Ge(TeO3)2 (P21) / r²SCAN / volumetric mass density: 5.42 g/cm3 / formation energy with respect to competing phases: 55 meV/atom / cohesive energy (E_coh): 4.10 eV atom⁻¹
F4 Li1 Nb1 O1 (C2) / r²SCAN / magnetic moment per atom: 0.00 μB/atom